Within r²SCAN on HSE06 geometries, Ca on Hf's site next to F on O's site in monoclinic HfO2 (P21/c) (charge 0, spin 1/2, on the O site with 3 Hf at a mean 2.08 Å, about C1 symmetry, nucleus: Hf with 7 O at 2.04 to 2.26 Å, 4.01 Å from the atom with the most spin) (remark: this charge is never the stable one; the isotropic part lacks core polarization) is found to have an A_iso(¹⁷⁷Hf) of 5.93 MHz and a ¹⁷⁷Hf anisotropic hyperfine parameter b (A∥ = a + 2b) of 3.64 MHz.